Computed values

When TiO<sub>2</sub> (P3<sub>2</sub>21) (+1.6% [1-100] uniaxial strain) is calculated with r²SCAN, the electron effective mass is 1.21 m_e. Measurements on unstrained TiO2 (anatase, I41/amd) find an electron mass of 1 m_e (single crystal).
We ran r²SCAN on Y<sub>4</sub>InN<sub>5</sub> (R-3m) and found that its electron effective mass is 0.35 m_e.
We ran r²SCAN on ordered ZnSe<sub>0.8</sub>Te<sub>0.2</sub> (I-4m2) and found that its electron effective mass is 0.12 m_e.
We ran MS2 on MoSeTe (P63mc) (at 8 GPa) and found that its electron effective mass is 0.40 m_e.
When InGa<sub>2</sub>Al<sub>2</sub>As<sub>5</sub> (I-4m2) ((001) biaxial strain, ε = +2%) is calculated with GGA-PBEsol, the electron effective mass is 0.04 m_e.
When a 2D sheet of ScTeI is calculated with GGA-PBEsol, the electron effective mass is 0.70 m_e.
When Sc<sub>3</sub>In<sub>2</sub>AlN<sub>6</sub> (C2/m) is calculated with GGA-PBEsol, the electron effective mass is 0.53 m_e.
We ran GGA-PBEsol on rhombohedral perovskite CsGeI<sub>3</sub> and found that its electron effective mass is 0.23 m_e.